Simulation summary

At the DFT (PBE) level, ScTiPb (space group I4/mmm) shows a ΔE<sub>f</sub> of -0.25 eV/atom.
According to DFT (r2SCAN), Ho2Ni2Al (space group Immm) (remark: 4f moments left out) has a net magnetization of 0.00 μB per atom.
At the DFT (r2SCAN) level, Ca<sub>2</sub>SiB<sub>2</sub>O<sub>7</sub> (space group P2<sub>1</sub>/c) shows a crystallographic density D<sub>x</sub> of 3.29 g cm⁻³, a decomposition energy ΔE<sub>d</sub> (compound minus competing phases) of 32 meV per atom and an E<sub>coh</sub> of 6.47 eV/atom.
At the hybrid DFT (HSE06) level, rhombohedral BiAlO<sub>3</sub> shows a theoretical minimum direct band gap of 4.10 eV.